Relaxed structures from a DFT study of interstitial H in amorphous In-Ga-Zn oxide (In:Ga:Zn = 2:1:2)

They can include metastable forms and reference structures, such as a clean host or a free molecule. Learned potentials proposed many of the starting structures, and made any amorphous part.

A periodic cell (Ga14HIn28O91Zn28, charge +1), relaxed in r2SCAN:
162
Lattice="12.7228 0 0 0 12.7228 0 0 0 12.7228" pbc="T T T"
Zn 5.876 5.628 0.118
Zn 8.903 0.837 0.157
O 4.897 9.09 0.223
Zn 0.905 6.771 0.286
Ga 4.702 11.051 0.288
O 5.308 0.757 0.434
In 8.1 3.715 0.429
Ga 1.941 12.628 0.431
O 12.582 2.569 0.496
O 3.345 3.829 0.554
In 8.519 6.987 0.609
O 7.736 9.118 0.576
Ga 1.669 2.852 0.691
Zn 1.357 9.703 0.738
O 2.943 11.112 0.766
O 8.003 12.023 0.923
O 12.417 8.113 1.142
Ga 11.43 12.242 1.087
O 6.165 4.043 1.211
O 9.283 5.133 1.279
O 10.556 10.553 1.297
O 2.515 1.346 1.414
O 0.487 12.039 1.447
In 4.733 2.522 1.457
Ga 8.683 10.462 1.452
O 6.508 6.785 1.564
O 2.462 6.877 1.581
O 7.944 1.941 1.667
Zn 3.017 5.109 2.023
O 5.443 11.019 2.039
In 6.522 0.207 2.136
O 10.584 0.815 2.057
In 5.941 8.803 2.064
Zn 11.786 2.474 2.2
O 1.471 3.913 2.355
O 9.613 7.614 2.415
Ga 11.462 7.824 2.666
O 1.733 9.572 2.725
Zn 3.57 10.746 2.937
Zn 1.181 0.05 3.129
Ga 2.593 7.958 3.06
In 9.813 5.385 3.226
O 5.168 1.589 3.305
In 9.172 1.717 3.329
O 8.662 10.297 3.306
O 10.55 3.405 3.407
O 4.27 5 3.445
O 4.223 8.784 3.413
In 6.214 5.796 3.456
O 11.723 6.204 3.466
O 0.253 1.708 3.722
O 6.799 8.002 3.843
Zn 10.577 10.807 3.777
O 7.58 0.405 4.014
Ga 1.347 3.194 4.004
Zn 8.672 8.35 3.978
O 11.65 9.108 3.981
O 12.214 11.834 4.016
O 2.796 12.131 4.04
O 7.994 5.04 4.208
Zn 0.63 10.246 4.163
Zn 3.623 1.134 4.534
O 2.063 7.104 4.649
Zn 0.221 6.135 4.925
Zn 6.316 1.636 5.041
Zn 3.448 5.604 5.087
O 5.877 10.636 5.144
In 7.828 11.318 5.066
O 10.064 1.518 5.218
O 2.558 2.608 5.242
O 0.349 4.234 5.206
In 11.963 0.721 5.327
Zn 11.198 3.473 5.322
In 5.499 8.522 5.399
O 5.282 6.344 5.493
O 9.393 7.623 5.585
O 9.788 10.683 5.639
In 11.071 8.772 6.018
O 4.902 0.752 6.079
Zn 8.291 4.516 6.054
O 0.794 10.046 6.086
O 7.407 2.731 6.246
In 4.309 11.36 6.322
O 12.571 7.329 6.431
O 10.148 4.512 6.521
In 1.852 8.318 6.46
O 3.806 9.156 6.59
Zn 8.906 1.577 6.752
O 2.665 5.24 6.85
O 8.083 12.479 6.883
O 12.256 2.301 6.979
In 1.398 3.471 7.009
Zn 8.249 7.318 7.054
O 11.791 12.393 7.07
O 6.663 8.511 7.23
In 5.48 5.348 7.306
O 2.84 12.303 7.389
O 7.541 5.565 7.641
In 0.959 11.532 7.624
In 9.959 11.4 7.652
In 4.095 1.48 7.938
O 5.011 3.447 7.86
O 10.661 9.456 7.918
Zn 6.797 2.772 8.166
O 5.364 11.042 8.214
Zn 12.603 6.725 8.269
Ga 6.896 12.072 8.285
O 9.824 2.037 8.411
In 10.853 3.924 8.371
O 0.082 4.797 8.395
Ga 11.682 1.166 8.53
Ga 2.815 6.073 8.513
O 4.523 6.694 8.529
O 1.715 7.584 8.475
O 2.336 2.459 8.588
In 4.877 8.775 8.598
O 6.218 0.962 8.856
Zn 7.661 9.131 8.931
O 8.212 10.966 9.016
O 0.597 0.412 9.119
O 8.915 7.59 9.054
O 0.373 10.354 9.193
O 10.689 12.424 9.407
Ga 10.396 8.665 9.529
O 7.593 3.582 9.712
In 8.151 5.636 9.806
O 3.359 9.65 9.756
Zn 4.019 11.408 9.773
O 11.881 7.577 9.898
O 3.793 0.591 9.98
O 11.895 2.617 9.982
O 2.419 5.15 9.997
O 10.21 5.136 9.973
Ga 1.999 1.252 10.112
O 6.321 8.533 10.123
Zn 8.824 2.133 10.177
In 1.427 8.962 10.213
In 0.658 4.097 10.359
H 6.226 3.317 10.57
Zn 9.227 11.755 10.61
In 12.392 11.765 10.639
O 10.141 9.979 10.83
O 8.006 0.51 11.016
In 5.841 0.759 11.071
O 5.46 2.922 11.094
Ga 11.183 6.226 11.086
In 3.767 4.154 11.194
O 1.99 2.766 11.354
O 5.474 11.332 11.37
O 1.428 0.034 11.453
O 4.464 6.04 11.732
Zn 6.462 9.446 11.711
Zn 11.369 2.07 11.815
O 12.701 5.504 11.821
O 7.643 5.627 11.846
O 0.183 10.153 11.934
O 9.469 2.57 12.017
O 1.929 8.172 12.043
O 11.033 0.043 12.077
O 10.155 7.391 12.053
Zn 3.74 7.665 12.292
In 11.166 9.181 12.491

A periodic cell (Ga14HIn28O91Zn28, charge +1), relaxed in HSE06:
162
Lattice="12.7228 0 0 0 12.7228 0 0 0 12.7228" pbc="T T T"
Zn 5.941 5.688 0.077
Zn 8.853 0.862 0.171
O 4.887 9.043 0.233
Zn 0.862 6.78 0.283
Ga 4.637 10.952 0.285
In 8.17 3.751 0.442
Ga 1.866 12.556 0.401
O 5.36 0.898 0.464
O 12.576 2.599 0.489
O 3.379 3.719 0.61
In 8.544 7.016 0.609
O 7.723 9.14 0.585
Ga 1.674 2.79 0.73
O 2.893 11.066 0.745
Zn 1.276 9.693 0.765
O 7.985 12.044 0.967
O 12.393 8.138 1.146
Ga 11.39 12.224 1.053
O 6.272 4.153 1.247
O 10.516 10.545 1.249
O 9.34 5.175 1.26
O 0.426 11.934 1.416
O 2.338 1.228 1.476
In 4.914 2.643 1.52
Ga 8.664 10.476 1.465
O 6.546 6.83 1.559
O 2.45 6.868 1.584
O 7.937 1.986 1.681
O 10.56 0.822 2.002
Zn 3.012 5.09 2.013
O 5.397 11.019 2.019
In 6.481 0.195 2.138
In 5.932 8.811 2.077
Zn 11.762 2.484 2.184
O 1.479 3.895 2.361
O 9.61 7.632 2.419
Ga 11.45 7.851 2.677
O 1.715 9.549 2.746
Zn 3.525 10.741 2.946
Zn 1.181 0.123 3.031
Ga 2.59 7.951 3.066
In 9.822 5.389 3.214
O 5.175 1.612 3.322
In 9.172 1.692 3.315
O 8.66 10.309 3.316
O 10.52 3.408 3.399
O 4.301 5.028 3.417
In 6.234 5.819 3.433
O 4.216 8.784 3.406
O 11.707 6.232 3.48
O 0.211 1.73 3.722
O 6.778 8.015 3.849
Zn 10.571 10.809 3.813
O 7.568 0.398 3.998
Ga 1.327 3.19 4.01
Zn 8.655 8.353 3.976
O 11.644 9.116 4.008
O 12.197 11.851 3.996
O 2.749 12.144 4.009
O 8.007 5.086 4.197
Zn 0.634 10.292 4.176
Zn 3.612 1.11 4.539
O 2.079 7.103 4.661
Zn 0.227 6.144 4.927
Zn 6.317 1.629 5.059
Zn 3.47 5.614 5.083
In 7.824 11.334 5.072
O 10.074 1.496 5.189
O 2.535 2.592 5.236
O 0.351 4.242 5.209
O 5.89 10.628 5.175
In 11.97 0.711 5.316
Zn 11.201 3.465 5.31
In 5.5 8.516 5.416
O 5.293 6.34 5.501
O 9.365 7.624 5.59
O 9.759 10.674 5.652
Zn 8.299 4.519 6.039
In 11.04 8.736 6.016
O 4.895 0.738 6.085
O 0.888 10.073 6.081
O 7.43 2.727 6.241
O 12.581 7.353 6.429
In 4.351 11.343 6.379
O 10.152 4.484 6.527
In 1.865 8.324 6.468
O 3.827 9.14 6.609
Zn 8.935 1.582 6.74
O 2.679 5.221 6.855
O 8.093 12.489 6.883
O 12.267 2.293 6.968
In 1.408 3.461 7.004
Zn 8.226 7.319 7.067
O 11.815 12.384 7.05
O 6.641 8.501 7.246
In 5.478 5.348 7.31
O 2.88 12.273 7.433
O 7.533 5.556 7.638
In 9.979 11.394 7.64
In 0.984 11.538 7.617
O 5.023 3.436 7.805
In 4.113 1.478 7.945
O 10.676 9.454 7.899
Zn 6.799 2.778 8.158
O 5.407 11.044 8.238
Zn 12.622 6.718 8.261
Ga 6.925 12.093 8.299
O 9.842 2.036 8.414
In 10.877 3.912 8.365
O 0.097 4.786 8.401
Ga 11.699 1.165 8.518
Ga 2.819 6.043 8.522
O 4.526 6.668 8.548
O 1.737 7.568 8.472
O 2.348 2.437 8.567
In 4.872 8.746 8.615
O 6.226 0.969 8.874
Zn 7.648 9.15 8.931
O 8.901 7.598 9.048
O 8.238 10.977 9.002
O 0.607 0.412 9.102
O 0.412 10.354 9.178
O 10.711 12.413 9.377
Ga 10.39 8.662 9.505
O 7.59 3.593 9.706
O 3.373 9.657 9.747
In 8.171 5.628 9.786
Zn 4.047 11.417 9.761
O 10.214 5.133 9.946
O 11.858 7.565 9.867
O 3.808 0.605 9.991
O 11.915 2.618 9.977
O 2.443 5.1 9.998
Ga 2.009 1.252 10.1
O 6.313 8.566 10.129
Zn 8.81 2.14 10.178
In 1.455 8.971 10.207
In 0.664 4.093 10.37
H 6.217 3.337 10.561
Zn 9.254 11.775 10.595
In 12.402 11.752 10.607
O 10.127 9.965 10.805
O 7.996 0.51 11.027
In 5.828 0.779 11.106
O 5.463 2.946 11.091
Ga 11.176 6.229 11.059
In 3.75 4.119 11.25
O 1.424 0.016 11.418
O 1.989 2.755 11.368
O 5.445 11.358 11.426
Zn 6.46 9.45 11.727
Zn 11.372 2.059 11.81
O 12.687 5.508 11.797
O 7.686 5.663 11.828
O 4.405 5.988 11.835
O 0.165 10.134 11.894
O 11.039 0.029 12.037
O 9.467 2.575 12.016
O 10.169 7.395 12.048
O 1.896 8.155 12.027
Zn 3.676 7.618 12.382
In 11.151 9.189 12.461

A periodic cell (Ga14HIn28O91Zn28, charge +1), relaxed in r2SCAN:
162
Lattice="12.7228 0 0 0 12.7228 0 0 0 12.7228" pbc="T T T"
Zn 5.843 5.672 0.04
Zn 8.89 0.829 0.162
O 4.941 9.151 0.167
Zn 1.003 6.744 0.337
Ga 4.753 11.136 0.313
O 5.252 0.617 0.441
In 8.062 3.691 0.36
O 12.551 2.564 0.523
O 3.288 3.853 0.538
Ga 1.918 12.614 0.452
In 8.531 6.969 0.609
O 7.769 9.102 0.578
Ga 1.633 2.858 0.684
Zn 1.442 9.62 0.708
O 2.96 11.115 0.738
O 6.066 3.921 0.895
O 7.976 12.004 0.885
O 12.446 8.109 1.14
Ga 11.425 12.267 1.13
O 9.229 5.091 1.276
O 10.557 10.572 1.338
O 2.549 1.363 1.363
In 4.646 2.448 1.386
O 6.494 6.731 1.545
Ga 8.678 10.467 1.466
O 0.483 12.067 1.498
O 7.928 1.94 1.679
O 2.343 6.783 1.74
In 5.913 8.762 2.007
O 10.561 0.795 2.14
Zn 3.037 5.065 2.074
O 5.454 10.998 2.07
In 6.531 0.203 2.15
Zn 11.767 2.447 2.236
O 1.47 3.872 2.368
O 9.639 7.595 2.399
Ga 11.492 7.804 2.66
O 1.773 9.564 2.728
Zn 3.569 10.717 2.891
Ga 2.59 7.927 3.11
Zn 1.168 0.005 3.206
In 9.831 5.374 3.202
O 5.132 1.576 3.256
O 8.668 10.304 3.313
In 9.128 1.751 3.384
O 10.549 3.402 3.444
O 4.237 8.745 3.415
O 4.327 4.959 3.466
In 6.234 5.842 3.487
O 11.742 6.185 3.456
O 0.245 1.677 3.743
O 6.825 8.018 3.795
Zn 10.58 10.808 3.757
O 7.553 0.393 4.008
Ga 1.322 3.175 4.015
Zn 8.704 8.35 3.961
O 11.662 9.109 3.954
Zn 0.632 10.212 4.138
O 12.229 11.811 4.067
O 2.83 12.082 4.061
O 8.033 5.168 4.237
Zn 3.611 1.138 4.505
O 2.079 7.076 4.708
Zn 0.209 6.116 4.939
Zn 6.262 1.682 4.996
Zn 3.466 5.531 5.109
O 5.911 10.611 5.145
In 7.845 11.343 5.069
O 2.571 2.607 5.224
O 0.35 4.22 5.224
In 11.888 0.718 5.332
O 10.005 1.532 5.278
Zn 11.192 3.464 5.372
In 5.517 8.532 5.352
O 5.265 6.39 5.464
O 9.478 7.742 5.582
O 9.805 10.752 5.641
O 4.886 0.689 6.035
O 7.376 2.796 6.029
In 11.168 8.872 6.035
Zn 8.308 4.479 6.055
O 0.696 9.98 6.09
In 4.25 11.301 6.173
O 12.555 7.305 6.449
In 1.834 8.29 6.471
O 10.161 4.528 6.56
O 3.791 9.143 6.574
Zn 8.723 1.681 6.796
O 2.692 5.173 6.868
O 8.03 12.494 6.911
O 12.302 2.263 6.961
In 1.41 3.415 7.013
Zn 8.394 7.384 7.048
O 11.759 12.39 7.087
O 6.661 8.439 7.225
O 2.762 12.202 7.24
In 5.689 5.618 7.308
O 7.689 5.658 7.643
In 0.887 11.51 7.605
In 9.904 11.459 7.662
O 5.04 3.674 7.823
In 4.051 1.081 7.949
O 10.709 9.544 7.939
H 4.106 3.692 8.105
O 5.268 11.049 8.197
Zn 12.592 6.662 8.266
Ga 6.832 12.062 8.287
O 9.867 1.956 8.361
In 10.789 3.903 8.421
O 0.071 4.743 8.393
Ga 11.686 1.157 8.518
O 2.552 2.418 8.522
Ga 2.824 6.065 8.495
O 4.513 6.736 8.531
O 1.708 7.557 8.476
In 4.903 8.807 8.549
O 6.09 0.945 8.852
Zn 7.678 9.121 8.941
O 8.165 10.975 9.033
O 0.623 0.437 9.094
O 8.992 7.66 9.064
Zn 6.295 2.96 9.153
O 0.478 10.378 9.238
O 10.705 12.407 9.445
O 7.973 3.66 9.529
Ga 10.466 8.735 9.542
In 8.274 5.707 9.826
O 2.449 5.055 9.921
O 11.966 7.644 9.915
Zn 4.019 11.198 9.95
O 3.678 0.359 9.996
O 11.87 2.612 9.989
O 10.331 5.235 9.983
O 3.452 9.377 10.012
Ga 1.996 1.232 10.14
Zn 8.886 2.077 10.145
O 6.317 8.56 10.129
In 1.337 8.867 10.259
In 0.641 4.104 10.368
Zn 9.215 11.764 10.626
In 12.386 11.757 10.664
O 5.279 2.791 10.833
O 10.173 10.011 10.865
O 7.969 0.52 10.983
In 5.783 0.741 11.087
Ga 11.271 6.293 11.131
In 3.794 4.162 11.219
O 1.954 2.752 11.329
O 5.519 11.318 11.356
O 1.328 0.083 11.504
O 4.442 6.11 11.641
Zn 3.914 7.936 11.716
Zn 6.549 9.495 11.716
Zn 11.373 2.05 11.824
O 0.05 5.529 11.836
O 7.652 5.679 11.817
O 0.208 10.132 11.946
O 9.468 2.536 12.014
O 11.005 0.037 12.119
O 10.184 7.414 12.07
O 2 8.134 12.072
In 11.178 9.204 12.547

A periodic cell (Ga14HIn28O91Zn28, charge +1), relaxed in HSE06:
162
Lattice="12.7228 0 0 0 12.7228 0 0 0 12.7228" pbc="T T T"
O 4.94 9.087 0.18
Ga 4.664 10.984 0.306
O 5.317 0.859 0.446
In 8.087 3.696 0.37
Zn 0.97 6.732 0.371
Ga 1.83 12.542 0.405
O 12.448 2.562 0.535
Zn 9.042 0.907 0.604
O 3.278 3.745 0.602
In 8.555 6.982 0.612
O 7.747 9.144 0.598
Ga 1.56 2.794 0.735
Zn 1.368 9.595 0.733
O 2.894 11.071 0.679
O 7.94 12.057 0.839
O 6.138 4.026 0.922
O 12.429 8.13 1.145
Ga 11.384 12.228 1.089
O 9.284 5.093 1.236
O 10.5 10.553 1.283
O 2.312 1.244 1.446
O 0.408 11.92 1.431
In 4.776 2.596 1.485
O 6.535 6.77 1.543
Ga 8.641 10.522 1.473
O 7.893 2.051 1.842
O 2.332 6.768 1.773
In 5.93 8.773 2.022
O 5.386 11.014 2.042
In 6.472 0.203 2.125
O 10.446 0.768 2.058
Zn 3.009 5.041 2.09
Zn 11.613 2.418 2.243
O 1.442 3.864 2.375
O 9.647 7.595 2.401
Ga 11.494 7.843 2.677
O 1.779 9.527 2.739
Zn 3.515 10.728 2.922
Zn 1.133 0.149 3.014
Ga 2.609 7.917 3.134
In 9.852 5.403 3.17
O 5.071 1.56 3.266
O 8.666 10.344 3.316
O 4.362 4.94 3.445
O 4.249 8.763 3.425
O 10.474 3.427 3.492
In 6.243 5.875 3.469
O 11.751 6.221 3.462
O 0.15 1.725 3.721
In 8.897 1.949 3.658
O 6.828 8.057 3.798
Zn 10.571 10.834 3.765
O 11.688 9.154 3.949
O 7.47 0.316 3.99
Ga 1.282 3.166 4.017
Zn 8.708 8.386 3.957
O 12.215 11.841 3.991
O 2.66 12.093 3.967
Zn 0.687 10.321 4.124
O 8.056 5.275 4.215
Zn 3.525 1.038 4.499
O 2.143 7.074 4.751
Zn 0.24 6.131 4.93
Zn 6.183 1.6 5.01
Zn 3.525 5.504 5.136
In 7.883 11.392 5.144
O 2.5 2.538 5.226
O 0.367 4.238 5.237
In 11.947 0.667 5.319
O 10.087 1.436 5.274
In 5.505 8.542 5.341
O 5.999 10.58 5.279
Zn 11.231 3.432 5.379
O 5.262 6.428 5.425
O 7.692 2.68 5.49
O 9.534 7.796 5.565
O 9.808 10.777 5.651
O 4.805 0.684 6.031
Zn 8.334 4.475 5.992
In 11.246 8.881 6.005
O 0.767 9.992 6.074
O 12.609 7.32 6.441
In 1.887 8.312 6.489
In 4.499 11.287 6.47
O 10.178 4.477 6.56
O 3.862 9.151 6.67
Zn 8.808 1.642 6.761
O 2.767 5.071 6.907
O 12.314 2.244 6.954
In 1.401 3.397 7.017
O 8.049 12.549 7.032
Zn 8.592 7.322 7.075
O 11.817 12.354 7.071
In 5.865 5.989 7.333
O 6.611 8.2 7.263
O 2.871 12.083 7.397
H 4.32 3.978 7.497
O 5.286 3.945 7.57
O 7.833 5.604 7.613
In 0.936 11.494 7.607
In 9.946 11.419 7.659
O 10.783 9.508 7.903
In 3.973 1.105 7.971
Zn 12.638 6.652 8.251
O 9.874 1.98 8.361
In 10.817 3.885 8.416
O 0.078 4.726 8.402
O 5.452 11.069 8.404
Ga 11.702 1.143 8.501
O 2.492 2.4 8.542
Ga 2.852 6 8.516
O 1.755 7.523 8.462
O 4.503 6.737 8.625
Ga 7.018 12.232 8.63
O 5.921 1.092 8.738
In 4.88 8.798 8.657
Zn 7.664 9.056 8.896
O 8.302 10.831 8.959
O 0.634 0.417 9.066
Zn 6.152 3.077 9.094
O 9.032 7.622 9.06
O 0.51 10.35 9.218
O 10.731 12.408 9.408
Ga 10.493 8.727 9.508
O 7.878 3.642 9.577
In 8.319 5.647 9.827
O 11.971 7.611 9.895
O 11.874 2.591 9.998
O 2.407 5.06 9.969
O 10.351 5.178 10.007
Zn 4.035 11.227 9.967
O 3.641 0.384 10.085
Zn 8.759 2.009 10.082
O 3.433 9.408 10.06
Ga 1.947 1.245 10.158
O 6.342 8.564 10.155
In 1.341 8.848 10.26
O 7.735 0.302 10.365
In 0.607 4.102 10.395
Zn 9.27 11.748 10.61
In 12.376 11.708 10.622
O 5.214 2.87 10.8
O 10.231 9.994 10.831
In 5.628 0.824 11.081
Ga 11.268 6.294 11.124
In 3.716 4.155 11.283
O 1.897 2.751 11.374
O 5.478 11.367 11.443
O 1.233 0.098 11.485
O 4.387 6.07 11.73
Zn 6.552 9.522 11.725
Zn 11.308 1.986 11.798
O 7.692 5.713 11.804
Zn 3.85 7.878 11.793
O 0.02 5.518 11.855
O 0.2 10.092 11.899
O 9.29 2.341 11.997
O 10.189 7.417 12.066
O 1.954 8.1 12.072
O 10.962 12.696 12.064
In 11.171 9.202 12.53
Zn 5.899 5.726 12.721

A periodic cell (Ga14HIn28O91Zn28, charge +1), relaxed in r2SCAN:
162
Lattice="12.7228 0 0 0 12.7228 0 0 0 12.7228" pbc="T T T"
Zn 5.851 5.55 0.182
O 4.861 9.084 0.198
Zn 8.871 0.927 0.315
Zn 0.915 6.756 0.306
Ga 4.68 11.11 0.283
O 5.233 0.538 0.437
Ga 1.884 12.614 0.413
O 12.539 2.545 0.536
In 8.488 7.073 0.55
O 3.338 3.808 0.554
O 7.691 9.15 0.575
Ga 1.62 2.861 0.697
Zn 1.401 9.651 0.696
O 2.907 11.109 0.748
O 6.319 3.741 0.803
O 9.173 5.113 1.017
O 7.949 12.069 0.958
O 12.427 8.129 1.126
Ga 11.358 12.296 1.11
In 4.656 2.381 1.296
O 10.514 10.585 1.289
O 2.511 1.346 1.358
O 0.422 12.1 1.443
Ga 8.64 10.497 1.458
O 6.48 6.734 1.571
O 2.457 6.846 1.586
H 7.254 2.796 1.651
O 7.794 1.973 1.852
O 10.362 0.836 2.03
Zn 3.057 5.084 2.027
In 5.896 8.781 2.027
O 5.384 10.954 2.053
In 6.439 0.101 2.218
Zn 11.639 2.406 2.192
O 1.477 3.936 2.337
O 9.614 7.578 2.351
Ga 11.463 7.823 2.642
O 1.736 9.55 2.708
Zn 3.518 10.716 2.919
In 9.81 5.341 2.951
Zn 1.157 0.063 3.11
Ga 2.576 7.923 3.062
O 5.1 1.569 3.211
O 8.659 10.27 3.303
O 10.48 3.414 3.411
O 4.334 5.026 3.431
O 11.717 6.171 3.37
O 4.207 8.737 3.422
In 6.234 5.911 3.536
In 9.003 1.838 3.589
O 0.205 1.719 3.676
Zn 10.55 10.824 3.75
O 6.796 8.063 3.819
Zn 8.695 8.302 3.94
O 11.636 9.116 3.944
O 7.527 0.305 4.013
Ga 1.29 3.209 3.972
O 12.198 11.835 3.99
O 2.761 12.131 4
O 8.091 5.303 4.148
Zn 0.615 10.249 4.12
Zn 3.577 1.135 4.497
O 2.048 7.066 4.647
Zn 0.137 6.133 4.896
Zn 6.25 1.637 4.976
Zn 3.455 5.589 5.069
O 5.858 10.65 5.122
In 7.828 11.282 5.092
O 2.523 2.612 5.191
O 0.326 4.241 5.2
In 12.005 0.71 5.325
O 10.145 1.518 5.298
Zn 11.181 3.469 5.34
O 7.726 2.747 5.434
In 5.478 8.554 5.374
O 5.288 6.373 5.506
O 9.44 7.737 5.584
O 9.8 10.758 5.633
Zn 8.358 4.565 5.93
O 4.888 0.782 6.034
In 11.124 8.867 6.017
O 0.755 10.026 6.056
In 4.323 11.368 6.318
O 12.557 7.335 6.404
In 1.845 8.31 6.43
O 10.168 4.55 6.538
O 3.798 9.154 6.588
Zn 8.779 1.705 6.723
O 2.744 5.174 6.847
O 8.057 12.554 6.876
O 12.301 2.3 6.977
In 1.417 3.454 6.994
Zn 8.269 7.366 6.987
O 11.829 12.397 7.07
O 6.674 8.534 7.191
In 5.546 5.328 7.275
O 2.829 12.321 7.305
O 7.609 5.58 7.613
In 0.975 11.528 7.603
In 9.95 11.508 7.636
O 5.254 3.395 7.805
In 4.172 1.468 7.936
O 10.745 9.595 7.901
Zn 12.615 6.715 8.235
O 5.389 11.069 8.194
Ga 6.904 12.136 8.296
O 9.771 2.086 8.352
In 10.812 3.964 8.401
O 0.077 4.795 8.381
O 1.741 7.551 8.43
Ga 11.724 1.201 8.498
Ga 2.85 6.047 8.494
O 4.573 6.642 8.526
O 2.428 2.476 8.57
In 4.902 8.734 8.568
O 6.22 0.998 8.917
Zn 7.681 9.223 8.87
O 8.995 7.729 8.957
O 8.239 11.041 9.017
O 0.622 0.433 9.094
O 0.43 10.368 9.189
Zn 6.34 3.044 9.315
O 10.688 12.524 9.401
Ga 10.483 8.773 9.487
In 8.205 5.873 9.714
O 3.383 9.575 9.735
Zn 4.008 11.341 9.753
O 3.756 0.501 9.926
O 11.946 7.646 9.866
O 11.865 2.64 9.953
O 2.423 5.154 9.989
O 10.237 5.262 9.966
Ga 2.02 1.254 10.089
Zn 8.937 1.969 10.129
O 7.91 3.73 10.111
O 6.385 8.52 10.058
In 1.428 8.922 10.192
In 0.643 4.127 10.346
In 12.404 11.765 10.617
Zn 9.258 11.803 10.655
O 10.229 10.064 10.803
O 5.271 2.762 10.952
O 7.988 0.51 11.069
In 5.801 0.692 11.088
Ga 11.228 6.325 11.079
In 3.749 4.104 11.184
O 5.452 11.268 11.336
O 1.406 0.056 11.436
O 1.919 2.77 11.35
O 7.538 5.968 11.692
Zn 6.39 9.42 11.666
Zn 11.436 2.006 11.786
O 12.699 5.528 11.819
O 4.446 5.977 11.788
O 0.23 10.151 11.913
O 9.545 2.466 12.029
O 10.167 7.48 12.018
O 1.938 8.137 12.026
O 11.059 0.013 12.06
In 8.142 3.961 12.331
Zn 3.747 7.628 12.271
In 11.192 9.245 12.498

A periodic cell (Ga14HIn28O91Zn28, charge +1), relaxed in HSE06:
162
Lattice="12.7228 0 0 0 12.7228 0 0 0 12.7228" pbc="T T T"
Zn 5.876 5.555 0.179
O 4.848 9.085 0.216
Zn 8.856 0.933 0.32
Zn 0.891 6.773 0.298
Ga 4.667 11.109 0.296
O 5.246 0.556 0.44
Ga 1.873 12.614 0.406
O 12.539 2.567 0.538
In 8.492 7.083 0.547
O 3.344 3.786 0.568
O 7.682 9.15 0.591
Ga 1.622 2.852 0.707
Zn 1.385 9.655 0.693
O 2.895 11.113 0.745
O 6.339 3.733 0.784
O 9.168 5.13 1.017
O 7.941 12.067 0.973
O 12.404 8.136 1.128
Ga 11.342 12.29 1.085
O 2.502 1.336 1.349
In 4.675 2.382 1.292
O 10.499 10.585 1.257
O 0.403 12.115 1.427
Ga 8.635 10.498 1.466
H 7.261 2.789 1.642
O 6.487 6.745 1.576
O 2.451 6.855 1.582
O 7.791 1.971 1.863
O 10.357 0.832 2.012
Zn 3.054 5.086 2.026
In 5.887 8.784 2.031
O 5.377 10.962 2.054
In 6.435 0.101 2.218
Zn 11.626 2.399 2.191
O 1.488 3.926 2.346
O 9.604 7.581 2.351
Ga 11.446 7.829 2.645
O 1.723 9.544 2.711
In 9.798 5.342 2.945
Zn 3.499 10.722 2.917
Zn 1.135 0.076 3.094
Ga 2.577 7.93 3.061
O 5.103 1.571 3.202
O 8.664 10.279 3.309
O 10.456 3.419 3.4
O 4.34 5.075 3.425
O 11.69 6.183 3.382
O 4.201 8.748 3.418
In 6.235 5.931 3.539
In 8.998 1.839 3.59
O 0.187 1.725 3.687
O 6.775 8.072 3.822
Zn 10.55 10.822 3.776
Zn 8.678 8.306 3.934
O 7.527 0.301 4.006
Ga 1.283 3.202 3.976
O 11.624 9.11 3.961
O 12.198 11.837 3.997
O 2.738 12.146 3.973
O 8.084 5.311 4.138
Zn 0.61 10.248 4.138
Zn 3.577 1.119 4.504
O 2.053 7.082 4.65
Zn 0.141 6.135 4.892
Zn 6.251 1.636 4.972
Zn 3.466 5.615 5.077
In 7.832 11.298 5.096
O 2.509 2.598 5.188
O 0.327 4.24 5.197
O 5.878 10.646 5.159
In 12.006 0.706 5.328
O 10.157 1.514 5.277
Zn 11.182 3.469 5.324
O 7.74 2.737 5.424
In 5.481 8.556 5.387
O 5.303 6.37 5.522
O 9.405 7.738 5.59
O 9.783 10.749 5.645
Zn 8.364 4.561 5.918
O 4.889 0.78 6.042
In 11.092 8.83 6.015
O 0.811 10.035 6.062
O 12.558 7.347 6.399
In 1.854 8.314 6.435
In 4.358 11.357 6.36
O 10.169 4.522 6.544
O 3.813 9.139 6.596
Zn 8.807 1.703 6.717
O 2.734 5.164 6.843
O 8.076 12.559 6.877
O 12.311 2.289 6.976
In 1.423 3.439 6.984
Zn 8.249 7.368 7.008
O 11.849 12.388 7.061
O 6.652 8.523 7.208
In 5.556 5.328 7.284
O 2.848 12.292 7.312
O 7.607 5.572 7.622
In 0.991 11.527 7.605
In 9.975 11.495 7.631
O 5.263 3.401 7.803
In 4.187 1.471 7.937
O 10.754 9.58 7.888
Zn 12.623 6.709 8.226
O 5.426 11.078 8.205
Ga 6.933 12.152 8.301
O 9.787 2.086 8.361
In 10.835 3.95 8.394
O 0.085 4.788 8.383
O 1.751 7.541 8.423
Ga 11.738 1.198 8.499
O 2.435 2.458 8.542
Ga 2.846 6.025 8.488
O 4.566 6.622 8.526
In 4.894 8.702 8.574
O 6.231 0.999 8.929
Zn 7.661 9.235 8.881
O 8.976 7.731 8.966
O 8.261 11.044 9
O 0.633 0.432 9.093
O 0.455 10.376 9.196
Zn 6.321 3.047 9.335
O 10.714 12.506 9.383
Ga 10.474 8.768 9.475
In 8.223 5.858 9.71
O 3.385 9.581 9.703
Zn 4.04 11.342 9.739
O 11.928 7.639 9.846
O 3.766 0.506 9.912
O 10.243 5.258 9.942
O 11.879 2.643 9.952
O 2.437 5.126 9.98
Ga 2.034 1.256 10.079
Zn 8.927 1.984 10.135
O 7.896 3.738 10.127
O 6.361 8.548 10.064
In 1.451 8.928 10.176
In 0.65 4.128 10.344
Zn 9.28 11.809 10.639
In 12.427 11.771 10.613
O 10.21 10.04 10.796
O 5.244 2.754 10.954
O 7.988 0.508 11.07
In 5.801 0.695 11.093
Ga 11.224 6.326 11.058
In 3.742 4.102 11.206
O 1.92 2.773 11.344
O 1.42 0.055 11.425
O 5.436 11.281 11.358
O 7.558 5.977 11.685
Zn 6.367 9.426 11.681
Zn 11.433 2.017 11.791
O 12.697 5.534 11.793
O 4.426 5.96 11.834
O 0.211 10.157 11.912
O 11.067 0.015 12.037
O 9.537 2.476 12.034
O 10.179 7.47 12.026
O 1.923 8.143 12.008
In 8.154 3.976 12.334
Zn 3.72 7.612 12.323
In 11.184 9.245 12.483
